First-principles data

Compound & Space group & Functional & RPA energy change for loss of Te as the solid element [eV per Te atom] \\
\hline
rhombohedral LaCsTe₂ & R3̄m & the RPA on a reaction (on r2SCAN's orbitals) & 2.94 \\